First-principles data

With PET-OMAD-S (machine-learned potential), we obtain for TaSiC2 (P3m1) a formation energy from the elements of 0.0 eV/atom.
With rigid-ion Morse (force field), we obtain for ordered Sn0.25Ge0.75O2 (Cmmm) (uniaxial strain ∥ [010]: +2.4%) an energy difference ΔE with respect to the unstrained lattice of 7.399 meV per atom and a uniaxial stress σ (positive in tension) of 9.614 GPa.
Calculations on O3-NaCoO2 (R-3m) with DFT-PBEsol yield a C33 of 228.4 GPa, a C44 of 76.74 GPa, an isotropic Poisson ratio (VRH) of 0.246, a polycrystalline longitudinal elastic wave velocity v_l of 7.368 km s⁻¹, a shear sound speed (polycrystalline) of 4.275 km s⁻¹ and an elastic-constant Debye temperature T_D of 672.3 K.
With DFT-PBE, we obtain for TaAl (P-6m2) a DOS within ~0.2 eV of E_F of 0.487 states/eV per atom and a mean Fermi velocity ⟨v_F⟩ of 5.885 10⁵ m/s.
Calculations on CoCO3 (R-3c) with PBE+U yield a formation energy from the elements of -1.7 eV/atom. When it is measured, the formation enthalpy is -713 kJ/mol (298 K).
Calculations on NbWMo2S8 (Imm2) with GFN1-xTB (tight binding) (remark: doubtful: it relaxed to a cell whose proportions differ from the given one's by over 8%) yield a DOS within ~0.4 eV of E_F of 0.293 states/eV per atom.
Calculations on a sheet of GeBi2Te4 (+1.6% uniaxial strain in its plane, at right angles to a shortest lattice vector, other dimensions held) with HSE06@PBE yield a computed bandgap of 1.3 eV.
With r2SCAN+rVV10, we obtain for WMo3Te8 (P-6m2) (+2% uniaxial strain along [1-100]) a direction-averaged hole mass m_h (harmonic mean) of 1.340 mₑ.
With DFT (r2SCAN), we obtain for ScZrTaV (Pmm2) a DOS within ~0.2 eV of E_F of 0.959 states/eV per atom and a mean Fermi velocity ⟨v_F⟩ of 3.294 10⁵ m/s.
Calculations on Ca2ZrSnO6 (Amm2) with DFT-PBE yield a CBM effective mass of 0.49 mₑ.
Calculations on Al3B5As8 (Pm) with hybrid DFT (HSE06) yield a computed bandgap of 0.0 eV.
Calculations on GeSi2C3 (I-4m2) with mBJ yield a computed bandgap of 2.3 eV.
Calculations on ordered Ga0.8Al0.2As (Imm2) (uniaxial strain ∥ [100]: -0.75%) with HSE06@PBE yield a computed direct gap E_g,dir of 1.449 eV. When Ga0.8Al0.2As (alloy, F-43m) is measured, the band gap is 1.7 eV (film, host layers of quantum well solar cell).
With DFT (LDA), we obtain for a sheet of Ga2Se2Te (in the Sb2Se2Te lattice) a DOS within ~0.2 eV of E_F of 0.837 states/eV per atom.
With SevenNet-0 (machine-learned potential), we obtain for Li3LaPSb (P3m1) (remark: without LO-TO splitting) a highest phonon wavenumber at q = 0 (without LO–TO splitting) of 361 1/cm.
Calculations on CuScF4 (R-3m) with DFT-PBE yield a V/N of 12 Å³ per atom.